Simulation summary

V_O + F near the interface of a-SiO$_{2}$ on a-InGaZnO$_{4}$, z = 2.2 Å into amorphous InGaZnO$_{4}$, with z = 0 at interface 1 by hybrid DFT (HSE06) (remark: one site in one model; a lower structure may be missing; not checked against measurements) => E$_{B}$, positive when bound, relative to interstitial F 5.1 Å deep in amorphous InGaZnO$_{4}$, E$_{F}$ = E$_{VBM}$ of amorphous InGaZnO$_{4}$ -0.88 eV, E$_{bind}$ (> 0 if bound) relative to interstitial F 5.1 Å into amorphous InGaZnO$_{4}$, E$_{F}$ at mid-gap (a-InGaZnO$_{4}$) 1.74 eV
polar dissociation of an isolated Rh(NH$_{2}$)$_{2}$ molecule to Rh(NH$_{2}$)⁺ and NH$_{2}$⁻ by electron impact by r2SCAN-D4//ωB97X-D3(BJ) (remark: not checked against measurements) => thermodynamic threshold energy at 0 K 9.79 eV
lithium–silver neutral-atom pair in isolation, lowest-lying state found, central collision (b = 0), energy in the centre-of-mass frame by scalar-relativistic ωB97M-V (remark: not checked against measurements) => distance of closest approach at 1000 eV 0.3255 angstrom, distance of closest approach at 3000 eV 0.1928 angstrom
otherwise clean Si(001)-2×1, with its top layer of Ge, reaction SiH2CH3* → SiH(CH3)* + H* (decomposition of an adsorbed fragment; the group's H moves to a surface Ge atom that is three or more bonds from its site, and its Si atom bonds to a surface Ge atom that is two bonds from its site) at the two atoms of one dimer (Ge-SiH2CH3 and Ge-H), 2.36 nm² cell by HSE06-D3(BJ)//r2SCAN+rVV10 (remark: r2SCAN+rVV10 missed its lab check on barriers; a state with two lone dangling bonds may have a lower, spin-polarized form; the saddle may be that of another motion) => activation energy barrier (E$_{a}$) 1.55 eV, reverse activation energy 1.38 eV